Formula	Symmetry	System	Functional	Remark	Result
Nb3TeCl7	-	neutral Cl vacancy (site 3 of 3) in a sheet, 33-atom cell	DFT-LDA	-	net spin moment of the cell 1 μB; largest spin moment on one atom 0.228 μB
orthorhombic In1 Mg2 N4 P1	Pmn2₁	mercury on the indium site (Hg_In), 1 in 8	PBEsol+D3	-	net spin moment of the cell 0.960 μB; largest spin moment on one atom 0.311 μB
monoclinic nickel tungstate	P2/c	arsenic on the oxygen site (As_O) (next to 2 Ni and 1 W), 1 in 16	r2SCAN+rVV10	not the ground state	net spin moment of the cell 7 μB; largest spin moment on one atom 1.695 μB
Pb3SnS4	R-3m	neutral Sn interstitial, 32-atom cell	mBEEF	-	net spin moment of the cell 0.003 μB; largest spin moment on one atom 0.000 μB
monoclinic Al2 Ca1 Mg2 N4	Cm	neutral aluminum vacancy (V_Al) (site 2 of 2), 27-atom cell	r2SCAN meta-GGA	-	net spin moment of the cell 3 μB; largest spin moment on one atom 0.590 μB
chalcopyrite copper aluminum disulfide	-	zirconium on the aluminum site (Zr_Al), 1 in 10	MS1	-	net spin moment of the cell 0.999 μB; largest spin moment on one atom 0.655 μB
monoclinic F5 In1 Mg1	C2/c	neutral fluorine vacancy (V_F) (site 1 of 3), 28-atom cell	PBEsol+D3	-	net spin moment of the cell 0.999 μB
orthorhombic Ba2SiO4	Pnma	In substituting for Si, 1 in 4	r2SCAN+rVV10	-	net spin moment of the cell 1 μB; largest spin moment on one atom 0.422 μB
fergusonite yttrium tantalate	C2/c	carbon on the oxygen site (C_O) (3-fold site), 3.12% C	BEEF-vdW	-	net spin moment of the cell 2 μB; largest spin moment on one atom 0.685 μB
tetragonal K2 Na2 S1 Se1	P4mm	neutral potassium vacancy (V_K) (13-fold site), 24-atom cell	N12	-	net spin moment of the cell 1 μB; largest spin moment on one atom 0.121 μB
monoclinic C2 Co3 O10 Se2	C2/m	iridium on the cobalt site (Ir_Co) (site 1 of 2), 1 in 6	DFT (PBEsol)	-	net spin moment of the cell 14 μB; largest spin moment on one atom 2.434 μB
monoclinic O4 Rb2 Zn3	C2/c	neutral zinc vacancy (V_Zn) (site 1 of 2), 36-atom cell	DFT (PBEsol)	doubtful: the moment doesn't fit the electron count, so bands are partly filled on this k-mesh	net spin moment of the cell 1.673 μB; largest spin moment on one atom 0.168 μB
monoclinic In1 La1 Sr2 Te4	P2/m	neutral strontium vacancy (V_Sr) (site 1 of 2), 32-atom cell	DFT (PBEsol)	doubtful	net spin moment of the cell 0.341 μB; largest spin moment on one atom 0.041 μB
SnGeSi10	Pmm2	P substituting for Si (site 8 of 10), 1 in 20	rSCAN	doubtful	net spin moment of the cell 0.117 μB; largest spin moment on one atom 0.012 μB
orthorhombic In2 Mn1 O8 Te1	Cmmm	lead on the indium site (Pb_In), 1 in 4	BEEF-vdW	doubtful: the cell isn't fully relaxed	net spin moment of the cell 5.223 μB; largest spin moment on one atom 2.593 μB
LiZnCl3	Cmc21	Ga substituting for Zn, 1 in 6	r2SCAN+D3(BJ)	-	net spin moment of the cell 1 μB; largest spin moment on one atom 0.319 μB